{"formula": "Cu2Te", "sg": "Cmcm", "xc": "r2SCAN+D3(BJ)", "E_f [eV/atom]": 0.05, "experiment": "Cu2Te (phase not stated): formation enthalpy -10 kcal/mol (298 K)"}
{"formula": "Hf₃Zr₂WSi₆C₁₂", "sg": "P31m", "xc": "SCAN+rVV10", "E_f [eV/atom]": -0.11}
{"formula": "BaCrS₂", "sg": "P4/nmm", "xc": "SevenNet-l3i5 (machine-learned potential)", "E_f [eV/atom]": -1.32}
{"formula": "Ta₂Se", "sg": "P4/nmm", "xc": "HSE06+D3(BJ)", "remark": "doubtful: it includes the strain energy of another functional's geometry", "E_f [eV/atom]": -0.56}
{"formula": "orthorhombic Ba2SiO4", "sg": "Pnma", "xc": "DFT-PBEsol", "E_f [eV/atom]": -3.11, "experiment": "formation enthalpy -2287.8 kJ/mol (298 K)"}
{"formula": "Sb2AsTeSe", "sg": "C2/m", "xc": "HSE06+D3(BJ)", "remark": "doubtful: it includes the strain energy of another functional's geometry", "E_f [eV/atom]": -0.09}
{"formula": "Mn₃Fe₃Co₂Ni₂", "sg": "P4mm", "xc": "PET-OMat-S (machine-learned potential)", "E_f [eV/atom]": 0.02}
{"formula": "CsRb₂I₃Br₆", "sg": "C2/m", "xc": "DFT-r2SCAN", "E_f [eV/atom]": -1.23}
{"formula": "RhNi3", "sg": "P63/mmc", "xc": "DFT-PBEsol", "E_f [eV/atom]": 0.05}
{"formula": "Cs2CaCd2S4", "sg": "C2/m", "xc": "DFT-HSE06", "E_f [eV/atom]": -1.30}
{"formula": "ordered PuSe₀.₂₅S₀.₇₅", "sg": "Pm3̄m", "xc": "DFT-PBEsol", "E_f [eV/atom]": -1.91}
{"formula": "WReS2Se2", "sg": "Cm", "case": "sheet, 1 layer", "xc": "DFT (LDA)", "E_f [eV/atom]": -0.53}
{"formula": "La₃Y₂Bi₄Sb", "sg": "Imm2", "xc": "DFT-r2SCAN", "E_f [eV/atom]": -1.28}
{"formula": "Ba₄Nb₂O₉", "sg": "P6₃/m", "xc": "SevenNet-l3i5 (machine-learned potential)", "E_f [eV/atom]": -2.82}
{"formula": "GeP", "sg": "R3m", "xc": "BEEF-vdW", "remark": "doubtful: it includes the strain energy of another functional's geometry", "E_f [eV/atom]": 0.01, "experiment": "GeP (C2/m): formation enthalpy -21 kJ/mol (298.15 K)"}
{"formula": "SrAg₂GeSi", "sg": "I4mm", "xc": "DFT (LDA)", "remark": "doubtful: it includes the strain energy of another functional's geometry", "E_f [eV/atom]": -0.37}
{"formula": "SrPdSb", "sg": "P6₃/mmc", "xc": "DFT-r2SCAN", "E_f [eV/atom]": -1.01}
{"formula": "Hf₂NbC₃", "sg": "I4/mmm", "xc": "DFT-PBEsol", "E_f [eV/atom]": -0.91}
{"formula": "MgScCu₄", "sg": "F4̄3m", "xc": "r2SCAN+SOC", "E_f [eV/atom]": -0.23}
{"formula": "ordered Sr₀.₅Ca₀.₅Cu₂O₃", "sg": "Pmm2", "xc": "vdW-DF2", "remark": "doubtful: it includes the strain energy of another functional's geometry", "E_f [eV/atom]": -1.63}
{"formula": "Y₂ScAlO₆", "sg": "P2₁/c", "xc": "DFT-r2SCAN", "E_f [eV/atom]": -3.74}
{"formula": "PdPt₃P₂Te₆", "sg": "C2/m", "xc": "DFT-r2SCAN", "E_f [eV/atom]": -0.29}
{"formula": "MgLa₂Zn₄Si₃", "sg": "P4̄m2", "xc": "r2SCAN+SOC", "remark": "doubtful: it includes the strain energy of another functional's geometry", "E_f [eV/atom]": -0.46}
{"formula": "GdCr2Si2", "sg": "I4/mmm", "xc": "DFT-r2SCAN", "remark": "doubtful", "E_f [eV/atom]": -0.40}
{"formula": "K₂TlInAu₄I₈", "sg": "P222", "xc": "WC", "E_f [eV/atom]": -0.73}
{"formula": "Hf₂ZrSiC₄", "sg": "P3m1", "xc": "r2SCAN+SOC", "remark": "doubtful: it includes the strain energy of another functional's geometry", "E_f [eV/atom]": -0.35}
{"formula": "CaMgGe₄O₁₀", "sg": "Pmc2₁", "xc": "DFT-PBEsol", "E_f [eV/atom]": -2.12}
{"formula": "ordered YSc₃Al₀.₅Ga₀.₅N₅", "sg": "C2", "xc": "DFT-r2SCAN", "E_f [eV/atom]": -1.78}
{"formula": "KTlCl2", "sg": "Fm-3m", "xc": "PET-OMat-S (machine-learned potential)", "E_f [eV/atom]": -1.58}
{"formula": "ordered Zr₆IrTe₀.₅Se₁.₅", "sg": "P6̄", "xc": "PET-OMat-S (machine-learned potential)", "E_f [eV/atom]": -0.75}
{"formula": "Ba₂IrO₆", "sg": "Fm3̄m", "xc": "MACE-MPA-0 (machine-learned potential)", "E_f [eV/atom]": -1.73}
{"formula": "RuRhCo₂Ni", "sg": "Cm", "xc": "DFT-PBEsol", "E_f [eV/atom]": 0.10}